Computed values

zinc blende aluminum arsenide, Ta-for-Al substitution (TaAl), in the q = +2 charge state by PBEsol (remark: from a small supercell, whose images affect the defect strongly) -> on-site force constant of Ta (in any direction) 17.1 eV/Å²